Computed values

When Fe3 Si2 W1 [No. 123] (+1.5% uniaxial deformation along [100], cell otherwise fixed) is calculated with LDA (VWN), the near-Fermi-level density of states (DOS, window half-width ≈ 0.2 eV) is 0.543 states/eV per atom.
When Ag2 As1 Cu1 Te4 [No. 82] (under biaxial strain of +2% in the (110) plane, other dimensions fixed) is calculated with DFT (PBEsol), the lowest ω_opt(Γ) (< 0 if imaginary) is 33.93 1/cm.